DFT results

r²SCAN predicts that the cesium sodium lithium hydride CsNaLiH3 [Cmcm] has a conduction-band effective mass along b of 0.45 m_e, an electron effective mass me* along the c direction of 0.51 m_e and an electron effective mass along the a axis of 0.55 m_e.
r²SCAN gives KYP4O12 [P21] a conduction-band effective mass 8° off the bc-plane normal of 0.53 m_e, a conduction-band effective mass along b of 0.57 m_e and an effective mass of electrons at an angle of 8° to the crystallographic c axis of 0.59 m_e.
r²SCAN gives the strontium palladium tin oxide Sr2PdSn2O8 [C2/m] a me* (24° from c*) of 1.6 m_e, an electron effective mass along a direction 4° from [10−1] of 4.3 m_e and a conduction-band effective mass along b of 4.7 m_e.
r²SCAN+U gives MnNb(PO4)2 [P21/m] a conduction-band effective mass along b of 7.0 m_e and an electron effective mass along the a axis of 8.4 m_e.
r²SCAN+rVV10 predicts that EuLuCuTe3 [Cmcm] has an electron effective mass along the a axis of 0.32 m_e, an electron effective mass me* along the c direction of 0.93 m_e and a conduction-band effective mass along b of 1.3 m_e.
r²SCAN predicts that the dysprosium silver zirconium sulfide DyAgZrS4 [Imma] has a conduction-band effective mass along b of 0.35 m_e, an electron effective mass along the a axis of 0.37 m_e and an electron effective mass me* along the c direction of 0.77 m_e.
r²SCAN+rVV10 gives Sn(OH)Cl [C2/m] a conduction-band effective mass 13° off the bc-plane normal of 0.30 m_e, a conduction-band effective mass along b of 0.43 m_e and an effective mass of electrons at an angle of 13° to the crystallographic c axis of 0.67 m_e.
r²SCAN predicts that Li2CuO2F [C2/m] has a conduction-band effective mass along b of 0.72 m_e and a me* at 2° from a of 16 m_e.
r²SCAN+rVV10 predicts that In2NbCl4F2 [C2/m] has an electron effective mass along the a axis of 12 m_e and a conduction-band effective mass along b of 21 m_e.
r²SCAN+rVV10 predicts that C10H11NO2S [P-1] has an electron effective mass along a direction 27° from [1−1−1] of 1.7 m_e, a conduction-band effective mass 11° off the bc-plane normal of 2.1 m_e and an electron effective mass along a direction 4° from [01−1] of 6.0 m_e.
r²SCAN+rVV10 predicts that C15H10Cl2N4O2 [P-1] has a conduction-band effective mass 5° off the bc-plane normal of 3.1 m_e, a me* (16° from c*) of 6.4 m_e and an electron effective mass at 10° from the b axis of 26 m_e.
r²SCAN+rVV10 predicts that C4H12Cu3N20 [P-1] has an electron effective mass along a direction 6° from [101] of 5.4 m_e and an electron effective mass along a direction 13° from [110] of 9.5 m_e.